Calculated properties

Formula & Space group & Case & Method & Result \\
\hline
A15 AuTa$_3$ & Pm$\bar{3}$n, no. 223 & +1.5% equibiaxial strain in (001), other strain components zero & PBEsol & electronic density of states near the Fermi level (within about 0.2 eV) 1.424 states/eV per atom; E$_{strained}$ − E$_{unstrained}$ 12.51 meV/atom; avg. in-plane stress (+ = tension) 7.464 GPa \\
MnNi$_6$Pd & P4/mmm, no. 123 & - & PBEsol & net magnetization 0.82 Bohr magnetons per atom \\